Calculated properties

[DFT (PBEsol)] trigonal W2MoO9 in P-3m1, +1.2% biaxial strain in the (11-20) plane (remark: doubtful): hole mass (harmonic mean over directions) = 1.768 m_e